First-principles data

Within WC, VRbOBrCl₃ (P1) (remark: doubtful: it includes the strain energy of another functional's geometry) is found to have an energy of mixing from RbVOBr4 and RbVOCl4 in the C2 structure of 1.397 meV/atom.